Simulation summary

Calculations on Ba26TmO26N (Fm-3m) (temperature: 300) with Boltzmann equation in PET-OMat, on a structure that the potential relaxed and DFT didn't yield a mean width of the phonons, as a share of their frequency, at 300 K by the Boltzmann equation in a learned potential of 12.93 %.